DFT results

PBEsol on HSE06 geometries predicts that the Ca-W pair (Ca_Hf–W_Hf) in monoclinic hafnium(IV) oxide (charge -1, spin 1/2, about C1 symmetry, nucleus: Hf with 7 O at 2.04 to 2.23 Å, 3.41 Å from the atom with the most spin) (remark: hardly checked against measurements for such a metal; the isotropic part lacks core polarization) has an A_iso(¹⁷⁷Hf) of 29.5 MHz and a ¹⁷⁷Hf dipolar HFC A_dip (A∥ = A_iso + 2A_dip) of 0.92 MHz.